DFT results

crystal; symmetry; method; formation energy [eV/atom]
PdSe; Fm-3m; DFT-PBEsol; -0.23